DFT results

| formula | system | functional | remark | result |
|---|---|---|---|---|
| the aqueous cleavage of the Si-O bond of Si(OH)3-OH by H2O2 (keeping its O-O bond) | 3 further explicit waters, etchant at 1 mol/L, associative path | r²SCAN-D4/SMD//B3LYP-D4 | this method missed its lab check; in ωB97M-V/SMD it lies below a neighboring minimum, so is no barrier from that side | ΔG at 25 °C from the separated reactants to the first transition state (Si–O bond formation with hydrogen transfer) 58.0 kJ/mol; Gibbs free energy change from the isolated reactants to the second transition state (hydrogen transfer) at 25 °C 55.2 kJ/mol |
| oxidation of the Si–H bond in the SiGe cluster model SiH(GeH$_3$)F–H by H$_2$O$_2$ in aqueous solution | extra explicit H2O: 3, etchant: 1 mol/L, reaction type: multistep oxidation | DLPNO-CCSD(T)/CBS//B3LYP-D4 plus ωB97M-V/SMD solvation | this method missed its lab check; in ωB97M-V/SMD it lies below a neighboring minimum, so is no barrier from that side | ΔG at 25 °C from the separated reactants to the first transition state (Si–O bond formation with hydrogen transfer) 46.5 kJ/mol |